Computed values

HISS run on TiCu₂ (Cmcm), (1 0 0) face, 7.9-Å-thick slab (remark: doubtful: it includes the strain energy of another functional's geometry) finished: surface formation energy = 2.33 J/m^2
HSE06 run on BeZnTe2 (Pmc21), (010) surface, 21.4 Å film finished: CBM depth below vacuum = 2.95 eV
PBEsol run on Cs4Cl3Br (I4/mmm) finished: arithmetic mean of the Voigt and Reuss shear moduli = 6.45 GPa, polycrystalline Young's modulus (Hill) = 16.85 GPa, elastic stiffness coefficient c11 = 33.71 GPa, elastic stiffness coefficient c12 = 4.68 GPa, elastic stiffness coefficient c13 = 4.76 GPa
HISS run on A15 V3Si (Pm-3n), Ni substituting for V, 1 in 24 finished: density of states within about 0.4 eV of the Fermi energy = 0.655 states/eV per atom
r2SCAN run on RuRhTe₄ (P2₁/c), neutral rhodium antisite on the ruthenium site, 24-atom supercell finished: average nearest-neighbor outward relaxation at the defect site = 0.018 Å, largest displacement of a host atom = 0.032 Å
SOGGA11 run on Cd₄ZnTe₅ (I4̄m2), neutral vacant cadmium site (site 2 of 2), 30-atom supercell (remark: doubtful: the moment doesn't fit the electron count, so bands are partly filled on this k-mesh) finished: total magnetic moment per cell = 0.835 μ_B, maximum spin magnetic moment on a single atom = 0.072 μ_B
rev-vdW-DF2 run on ZrTi3C2 (P-3m1), neutral Zr-on-Ti antisite, 36-atom cell, from the pure elements (remark: doubtful: it includes the strain energy of another functional's geometry) finished: defect formation enthalpy ΔHf = 0.17 eV
r2SCAN run on YTl₂GaI₆ (R3), neutral gallium antisite on the thallium site (site 1 of 2), 30-atom supercell finished: average nearest-neighbor outward relaxation at the defect site = -0.122 Å, largest displacement of a host atom = 0.225 Å
MACE-MPA-0 (machine-learned potential) run on Mg₃Pt₃In₂ (P6₃/mcm), neutral boron in an interstitial position, 32-atom supercell, elemental reference states finished: defect formation enthalpy ΔHf = 0.90 eV
HSE06 run on Hf₂PdNi₃Al₂ (P3m1), (112̄0) face, 8.2-Å-thick slab finished: density of states within about 0.2 eV of the Fermi energy = 0.439 states/eV per atom
r²SCAN+D3(BJ)-ATM run on Sc₆BiO₁₂ (R3̄), (101̄1) face, 11.9-Å-thick slab finished: vacuum work function = 6.70 eV
HSE06 run on PbSn₂Te₃ (Immm), (0 1 0) face, 9.5-Å-thick slab finished: theoretical smallest direct gap = 0.810 eV
DSH run on Ti₂CoIrAs₂ (P4̄m2) finished: theoretical band-gap energy = 1.02 eV
r2SCAN run on CoNiSi₄ (Pmmn), (1 0 0) face, 7.5-Å-thick slab finished: mean nearest-neighbor separation = 2.300 Å, film thickness (nucleus to nucleus) = 5.782 Å, shortest interatomic distance = 2.278 Å
r²SCAN+D3(BJ) run on W₃ReS₂Se₆ (Pm), tantalum substituting for tungsten (site 2 of 3), 1/6 substitution finished: a-axis length = 5.676 Å, b lattice parameter = 3.293 Å, lattice constant c = 12.60 Å, average nearest-neighbor distance at the 6-coordinate dopant site = 2.504 Å, per-atom volume change ΔV/V0 = -0.733 %
mTASK run on GaAlS₃, neutral vacant sulfur site (next to 3 Al and 1 Ga) in a sheet, 20-atom supercell (remark: doubtful) finished: CBM depth below vacuum = 2.81 eV
PBEsol run on PBr₅ (Pbcm), (0 0 1) face, 8.4-Å-thick slab finished: theoretical smallest direct gap = 1.765 eV
PBEsol run on Ca₂FeIr₄Ge₃ (P4̄m2) (remark: not the ground state) finished: density of states within about 0.4 eV of the Fermi energy = 0.557 states/eV per atom, spin polarisation near the Fermi level = -23.02 %, maximum spin magnetic moment on a single atom = 2.626 μ_B
rev-vdW-DF2 run on Ta2PtAl3 (R-3m), neutral Pt vacancy, 24-atom cell finished: density of states within about 0.4 eV of the Fermi energy = 0.524 states/eV per atom
GW (G0W0 from r²SCAN) run on Bi₂InSe₄Cl (C2/m) (remark: doubtful: the k-points may have missed a band edge, or a crossing of bands) finished: theoretical widest band gap in the vicinity of the Fermi level = 1.757 eV, theoretical HOMO-LUMO gap = 1.757 eV
HSEsol run on Y₅AuTe₄ (I4/m), (0 0 1) face, 9.1-Å-thick slab finished: vacuum work function = 3.27 eV
r2SCAN run on Mo₂Sb₃ (C2/m) (remark: doubtful: the average over energy may be far from the value at the Fermi level itself, and can even change the other way) finished: density of states within about 0.4 eV of the Fermi energy = 0.452 states/eV per atom
HSE06 run on CrAsSe (P2₁3), neutral vacant chromium site, 24-atom supercell finished: average nearest-neighbor outward relaxation at the defect site = 0.138 Å, largest displacement of a host atom = 0.302 Å
r2SCAN run on Cd₄Zn₃Te₇ (Imm2), neutral vacant zinc site (site 3 of 3), 28-atom supercell, elemental reference states finished: defect formation enthalpy ΔHf = 2.74 eV
EAM (force field) run on Ta₂WCu (P4/mmm), (1 1 0) face, 9.2-Å-thick slab finished: surface formation energy = 2.15 J/m^2
HSE06 run on MgYPd (Pnma), (0 0 1) face, 17.1-Å-thick slab (remark: doubtful: it includes the strain energy of another functional's geometry) finished: surface formation energy = 1.19 J/m^2
HISS run on Nb₄VC₅ (C2/m), sulfur substituting for carbon (next to 4 Nb and 2 V), 1/15 substitution finished: density of states within about 0.4 eV of the Fermi energy = 0.262 states/eV per atom
optB88-vdW run on HfB (Cmcm), (1 0 0) face, 10.5-Å-thick slab finished: vacuum work function = 3.98 eV
r²SCAN+SOC run on BaPt₂Al₂ (Cmme), mercury substituting for aluminum (4-fold site), 1/12 substitution (remark: doubtful: it includes the strain energy of another functional's geometry) finished: substitutional energy = 0.86 eV
HSE06 run on BeO (P6₃/m), (0001) face, 5.5-Å-thick slab finished: CBM depth below vacuum = 1.23 eV; vs observed: BeO (P63mc): electron affinity = 1.5 eV
r2SCAN run on RbMgIrCl₆ (P312), neutral krypton in an interstitial position, 27-atom supercell, elemental reference states finished: defect formation enthalpy ΔHf = 0.51 eV
HSE06 run on Ir (I4/mmm), Sc substituting for Ir, 1 in 36 finished: density of states within about 0.4 eV of the Fermi energy = 0.688 states/eV per atom